According to PBEsol, Hf2 Mg2 Ti1 (I4/mmm, no. 139) has an energy of formation of 0.02 eV/atom. At the MS-PBEl level, Mg6 S2 Se5 Zn1 (R3m, no. 160) (remark: doubtful: it includes the strain energy of another functional's geometry) shows an energy of formation of -1.25 eV/atom. At the HSE06+D3(BJ) level, Pt4 S2 Se5 Te1 (P3m1, no. 156) (remark: doubtful: it relaxed to a cell whose proportions differ from the given one's by over 8%) shows an energy of formation of -0.46 eV/atom. At the HSE06 level, Ca2 Lu1 O6 W1 (C2/m, no. 12) shows an energy of formation of -2.85 eV/atom. According to PBEsol, Pb3SnO6 (R-3) has an energy of formation of -1.20 eV/atom. According to HSE06, Ca3Zn3S4Te2 (P3m1) (remark: doubtful: it includes the strain energy of another functional's geometry) has an energy of formation of -1.16 eV/atom. According to r2SCAN, Ac1 Rb2 S3 Te1 Y1 (Pm, no. 6) has an energy of formation of -2.04 eV/atom. According to r2SCAN, LiCd2InTe2Se2 (Fmm2) has an energy of formation of -0.78 eV/atom. At the rVV10 level, Al1 Au1 Mg1 Pt1 (F4̄3m, no. 216) shows an energy of formation of -0.66 eV/atom. At the SevenNet-0 (machine-learned potential) level, Mo2 Ta1 Ti1 (C2/m, no. 12) shows an energy of formation of -0.23 eV/atom. According to HSE06, NbTiN (P31m) (remark: doubtful: it includes the strain energy of another functional's geometry) has an energy of formation of -1.26 eV/atom. At the PBEsol level, Au1 F1 Ra1 S1 (P4/nmm, no. 129) shows an energy of formation of -1.85 eV/atom. According to r2SCAN, MgLaY (Cmcm) has an energy of formation of -0.07 eV/atom. At the rVV10 level, PbGaAlSe4 (P4/nbm) (remark: doubtful: it includes the strain energy of another functional's geometry) shows an energy of formation of -0.65 eV/atom. At the HSE06 level, Cs1 Li2 Rb1 S2 (P4mm, no. 99) shows an energy of formation of -1.28 eV/atom. According to PBEsol, MgMnO3 (R-3) (remark: not the ground state) has an energy of formation of -2.20 eV/atom. According to PBEsol+SOC, Fr3CsPt2H4 (Amm2) (remark: doubtful: it includes the strain energy of another functional's geometry) has an energy of formation of -0.23 eV/atom. At the LDA level, calcium disulfide (I4/mcm, no. 140) shows an energy of formation of -1.59 eV/atom. According to LDA, Mo1 Ru1 Ta1 V1 (F4̄3m, no. 216) has an energy of formation of -0.27 eV/atom. At the PBEsol level, B2 AuZn (Pm3̄m, no. 221) shows an energy of formation of -0.22 eV/atom. In experiments on AuZn (Pm-3m), the formation enthalpy is -46.1 kJ/mol (298 K). At the HSE06 level, Ca2 Mg1 Rh3 (R3̄m, no. 166) shows an energy of formation of -0.47 eV/atom. According to PET-OMat-S (machine-learned potential), ordered Sn₀.₅Ge₀.₅S₂ (P4̄2c, no. 112) has an energy of formation of -0.32 eV/atom. According to r2SCAN, ordered Mg₀.₂₅Zn₀.₇₅O (Pmmm, no. 47) has an energy of formation of -1.93 eV/atom. At the optB88-vdW level, In2 Mg1 (I4/mcm, no. 140) (remark: doubtful: it includes the strain energy of another functional's geometry) shows an energy of formation of -0.03 eV/atom. At the LDA level, Al5 Co1 Nb1 Ti1 (P4/mmm, no. 123) (remark: doubtful: it includes the strain energy of another functional's geometry) shows an energy of formation of -0.29 eV/atom. At the SCAN level, CoPdAg2In (P3m1) (remark: doubtful: it includes the strain energy of another functional's geometry) shows an energy of formation of 0.02 eV/atom. At the r2SCAN level, Hf2 Mg2 Zr1 (I4/mmm, no. 139) shows an energy of formation of 0.03 eV/atom. According to AM05, Ag5Au (Pmmm) (remark: doubtful: it includes the strain energy of another functional's geometry) has an energy of formation of -0.02 eV/atom. At the PET-OMat-S (machine-learned potential) level, Fe6Co3Si2Ge (C2/m) shows an energy of formation of -0.21 eV/atom. According to rVV10, Al1 Be1 In1 Se1 Te3 (P1, no. 1) (remark: doubtful: it includes the strain energy of another functional's geometry) has an energy of formation of -0.41 eV/atom. According to HSE06, Hf1 Pt4 W1 (Pmmm, no. 47) has an energy of formation of -0.76 eV/atom. At the rSCAN level, Cu2 O6 Sn1 Ti1 (Pmm2, no. 25) (remark: not the ground state; doubtful: it includes the strain energy of another functional's geometry) shows an energy of formation of -1.70 eV/atom.